At the r2SCAN+rVV10 level, the (021) surface of Ag3BiSe4 (C2/m) shows a surface energy of 0.58 J/m².

According to HSE, SmP3O9 (C2221) (remark: 4f levels left out) has a computed least direct gap of 7.53 eV and a computed band gap with spin-orbit coupling of 7.53 eV.

At the r2SCAN+D4 level, tetradymite-type Bi₂Te₂Se (R3̄m, no. 166) shows an exfoliation energy of 15.2 meV/Å² and an exfoliation energy without the dispersion term of 4.79 meV/Å².

According to r²SCAN, a neutral barium monovacancy in BaPt₃Ga₂ (P6/mmm, no. 191) has a change of the net moment by a vacancy of 0.00 μB.

According to r²SCAN, MgHfCu₄ (F4̄3m, no. 216) has an energy of formation of -0.15 eV per atom.

At the r²SCAN level, Cu2Ga2TeS3 (C2) shows a binding energy of a hydrogen-like donor of 17.4 meV, an orbital radius of a hydrogen-like donor of 37.3 Å and a static permittivity that screens a point charge of 11.1.

At the G₀W₀@r2SCAN level, K₂(NO₂)(NO₃) (P1̄, no. 2) shows a computed band gap by G0W0 of 7.26 eV.

At the GGA-PBEsol level, HfVGa (I4/mmm, no. 139) shows a bulk modulus of 151 GPa.